Calculations on K2Er2PaS6 (space group C2/m) with DFT-HSE06 (remark: 4f levels left out) yield a theoretical E_gap of 1.97 eV.
With DFT-HSE06, we obtain for Gd2IrO6 (space group P212121) a theoretical E_gap of 2.22 eV.